With B3LYP-D4/C-PCM with no outer waters, we obtain for [Ru(C<sub>2</sub>H<sub>5</sub>O<sub>7</sub>P<sub>2</sub>)(H<sub>2</sub>O)<sub>4</sub>](aq) (octahedral, doublet, ligand bound by 2 phosphoryl O, protonated at alcohol O and phosphoryl O; ligand, in any protonation state: 1-hydroxyethane-1,1-diphosphonate) a shortest bond length from Ru to the ligand's phosphoryl O of 1.979 Å, a longest bond length from Ru to the ligand's phosphoryl O of 2.014 Å, a r<sub>min</sub>(Ru–O<sub>water</sub>) of 2.079 angstrom and a max. ruthenium–water bond length r(Ru–O<sub>w</sub>) of 2.108 angstrom.